First-principles data

Compound, System, Theory, Distance between the Mo-Mo neighbours that the load stretches most (at the highest stress) [Å], "Radius of the largest void, to the nearest nucleus (at the highest stress) [Å]", Largest lateral slip between neighbouring atoms (at the highest stress) [Å]
Σ9 (114)[1-10] symmetric tilt grain boundary in bcc Mo, "pulled along its normal at 0 K with the lateral lattice held, 36-site bicrystal 4.5 Å across at its narrowest with boundaries 14 Å apart, 520 eV cutoff, strain counted from the clean bicrystal's length", r2SCAN, 3.89, 2.4, 0.2